* strontium oxide SrO [P6$_{3}$/mmc]: optB88-vdW (remark: doubtful) Poisson's ratio (Hill average) 0.357, longitudinal speed of sound in a polycrystal 5.039 km/s [measured: SrO (Fm-3m): Poisson's ratio 0.21, longitudinal speed of sound 5.674 km/s (300 K, Hill average of single-crystal elastic constants)]
* sodium mercury gallium sulfide NaHg$_{2}$GaS$_{4}$ [I$\bar{4}$2m], (001)-plane biaxial strain: +2.25%, cell clamped out of plane: DD-r²SCANH calculated smallest direct gap 1.637 eV
* YScFe2CGe2 [Cm]: PBEsol formation energy -0.66 eV/atom
* PuPd3C [Pm-3m]: HSE06 calculated band gap 0.00 eV
* MnFe intermetallic [Cmme]: LDA magnetic moment 1.38 μB/atom
* V$_{2}$Pt$_{2}$S$_{6}$TeSe [P1], ferromagnetic: rMS-RPBEl density of states within about 0.4 eV of the Fermi level 0.243 states/eV per atom, spin polarisation near the Fermi level 53.54 %, largest spin moment on one atom 1.289 μB
* lithium magnesium tin sulfide Li$_{2}$MgSnS$_{4}$ [I$\bar{4}$]: HSE06 formation energy -1.15 eV/atom
* W$_{6}$Mo$_{3}$Cr$_{3}$C$_{7}$N$_{5}$ [P1], under biaxial strain of -0.5% in the (001) plane: HSE06 calculated band gap 0.00 eV
* MgZrO3 [P4mm]: vdW-DF2 (remark: doubtful) hole mass (harmonic mean over directions) 1.843 m_e
* cubic ScPb2TaO6 [Fm-3m]: MVS calculated band gap 3.03 eV
* samarium nickel ruthenium germanide SmNiRuGe$_{2}$ [I$\bar{4}$m2], under 1.5 GPa: r2SCAN (remark: doubtful: the cells may be in different spin or electronic states, so their differences needn't come from the stated change) magnetic moment 1.15 μB/atom
* Mg$_{12}$Ag$_{2}$AlGa intermetallic [Cmmm], under biaxial strain of +1% in the (001) plane: PBEsol longest distance from Al to its first shell of neighbours 3.243 Å, strain normal to the (001) plane -1.555 %
* MgGeS$_{2}$ [P4/mmm]: LAK volume 19.3 Å³/atom
* Ba$_{2}$AgAuTe$_{2}$F$_{2}$ [P$\bar{4}$m2]: HSE06 density 7.302 g/cm³, mean distance to the nearest neighbour 2.779 Å, lattice constant a 4.547 Å, lattice constant c 9.598 Å, mean distance from the Au site to its 4 nearest neighbours 2.876 Å
* HfSi$_{3}$C$_{4}$ [P$\bar{4}$3m], 50% unlike-species pairs, Imm2 ordering: PET-OMat-S (machine-learned potential) transverse speed of sound in a polycrystal 3.903 km/s, elastic Debye temperature 569.2 K
* CaZnSSe [P6$_{3}$mc]: PBEsol formation energy -1.22 eV/atom
* Hf2TaTiO8 [C222]: optPBE-vdW magnetic moment 0.08 μB/atom
* C$_{10}$H$_{6}$As$_{4}$O$_{4}$ [Fmmm], under biaxial strain of -2.4% in the (001) plane: rVV10 density of states within about 0.4 eV of the Fermi level 0.070 states/eV per atom, energy relative to the unstrained cell 0.686 meV/atom, mean in-plane stress, positive in tension -0.331 GPa
* Fe4CoZn5 [P4/mmm], on the lattice of Fe4CoAl5: PBEsol (remark: doubtful) magnetocrystalline anisotropy (positive for an easy axis) 0.030 meV/atom
* Sr$_{2}$SeI$_{2}$ [P$\bar{3}$m1]: PET-OMat-S+D3(BJ) (machine-learned potential) lowest optical phonon at the zone centre (negative if imaginary) 46.67 cm⁻¹
* NaBa$_{2}$Sr$_{2}$B$_{3}$N$_{6}$ [Fmmm]: revTPSS volume 16.4 Å³/atom
* ZrPd6Ga [Amm2]: r2SCAN lattice constant a 7.849 Å, lattice constant b 5.602 Å, lattice constant c 16.78 Å, density 10.80 g/cm³, mean distance to the nearest neighbour 2.742 Å, shortest distance from Pd to its first shell of neighbours 2.665 Å
* strontium molybdenum sulfide SrMoS$_{4}$ [I4$_{1}$/amd], under biaxial strain of +1.5% in the (001) plane: vdW-DF-cx hole mass (harmonic mean over directions) 2.054 m_e
* C$_{10}$H$_{18}$Br$_{2}$N$_{4}$S$_{2}$Sn [P$\bar{1}$], under 2 GPa: r²SCAN+D3(BJ) longest distance from C to its first shell of neighbours 1.348 Å, change in volume -10.99 %